Simulation summary

| Crystal | System | Method | Remark | Energy of the transition state relative to the gas-phase reactant [eV] |
|---|---|---|---|---|
| the reaction Mo(CH2CHCH2)Cp(CO)2* → MoCp(CO)2* + CH2CHCH2* on Mo(321) precovered with 1.8 (Cp) per nm² | 1.67 nm² cell | RPBE//rev-vdW-DF2 | the barrier may be far too high, as the path may not begin at the reactant's lowest pose; DFT didn't follow the whole path | -0.71 |
| the reaction HCHO* → HCO* + H* on Ru(0001) precovered with 2.5 acac per nm² | 1.59 nm² cell, acac: acetylacetonate | r²SCAN+rVV10//rev-vdW-DF2 | the same calculation in rev-vdW-DF2 missed its lab check on clean surfaces' barriers; any barrier to entering the layer is left out | -1.03 |
| bond scission of adsorbed BH₂F that gives BH₂* and F* on iridium (100) | - | RPBE//rev-vdW-DF2 | the path may rise further; only an estimate, as no saddle converged; a reactant or product has no intact minimum; further bonds break past the saddle | 0.11 |
| the reaction CH3CH(CH3)OH* → CH3C(CH3)OH* + H* on Rh(111) precovered with 6.0 Cl per nm² | 1.01 nm² cell | rev-vdW-DF2 | this method missed its lab check on clean surfaces' barriers; the barrier may be too high, as the path starts above the reactants' lowest state; the barrier may be too low, as DFT didn't follow the whole path; any barrier to entering the layer is left out | 0.17 |